HSE predicts that ordered Cs0.5K0.5MgSb0.5As0.5 in Imm2 has a ρ_calc of 3.533 g/cm3, a nearest-neighbor distance averaged over all atoms of 3.054 Å, a cell length a of 6.690 Å, a unit-cell parameter b of 6.723 Å, a cell length c of 17.45 Å and a Sb–neighbour distance averaged over the 4 closest atoms of 2.928 Å.

MS0 gives an AgCuAl2Se4(100) slab in I-42m (14.0 Å thick) an electron affinity (EA) of 4.85 eV.

HSE predicts that MgScZn3 in P2_1/m has a density of states N(E) averaged over approximately EF ± 0.4 eV of 0.379 states/eV per atom.

GGA-PBEsol gives W2B3 in Imm2 an enthalpy of formation of -0.35 eV per atom.

HSE gives Sc4HfN5 in Immm a density of states N(E) averaged over approximately EF ± 0.4 eV of 0.120 states/eV per atom.

MS-PBEl gives the Hf_Ti defect in Ti3Si in Pm-3n (on 1 of 24 sublattice sites) (remark: doubtful: it includes the strain energy of another functional's geometry) a substitutional energy of 0.33 eV.

GGA-PBEsol predicts that a MgY2Te4(001) slab in C2/m (13.1 Å thick) has a VBM depth below vacuum of 4.48 eV.

GGA-PBEsol predicts that the neutral Va_Ir defect (next to 6 Ca and 3 Sn) in CaIrSn in P31m (27-atom supercell, elemental reference states) has a formation energy E_f of 0.28 eV.

r²SCAN gives O substituting for P (4-fold site) in LaCu4P3 in P4/mmm (1 in 12) (remark: doubtful) a substitutional energy of -0.52 eV.

GW (G0W0@r²SCAN) predicts that the Sn_Ga defect in CsGaS3 in P2_1/c (on 1 of 8 sublattice sites) has a calculated energy gap between occupied and unoccupied states of 1.824 eV.

GGA-PBEsol predicts that Cr2Pd5Pt in I4/mmm (remark: not the ground state) has an E_MCA/V (easy axis positive) of 3.961 MJ/m³, an element-resolved orbital moment for the most magnetic element of 0.059 μB, an excess enthalpy over a mechanical mixture of Pm-3m CrPt3 and Pm-3m CrPd3 of -9.614 meV atom⁻¹, a Hill-averaged Poisson ratio of 0.307, a polycrystalline P-wave velocity of 5.193 km s⁻¹ and a speed of sound (shear waves, polycrystal) of 2.739 km s⁻¹.

GGA-PBEsol predicts that MnW3Fe2B4 in Amm2 has an enthalpy of formation of -0.43 eV per atom.